formula  space group  method  result
Heusler Co2MnGa(110)  -  RPBE  E_ad of H using RPBE -0.78 eV; E_ad of S using RPBE -2.37 eV; RPBE adsorption energy difference E_ads(H) − E_ads(S) 1.59 eV
PaC(100)  Fm-3m, no. 225  r²SCAN  work function φ 2.03 eV